At the PET-OMat-S (machine-learned potential) level, MgZn4S4Se [R3m] shows a bulk modulus B0 of 62 GPa.
At the MACE-MPA-0 (machine-learned potential) level, VMoF6 [R-3] shows a bulk modulus B0 of 44 GPa.